DFT results

* Ta2Co3Ni3Al4 (space group I4/mmm): HSE06 average volume per atom 12 Å^3/atom